First-principles data

Calculations on Sc5IrPt2In2 [P4/mbm] with r2SCAN yield a product of resistivity and electron mean free path along the least favourable axis of 24.6 ×10⁻¹⁶ Ω m². Calculations on VMnRuAl [#99] with r2SCAN yield a product of resistivity and electron mean free path along the least favourable axis of 47.0 ×10⁻¹⁶ Ω m² and a current spin polarisation P of 41 %.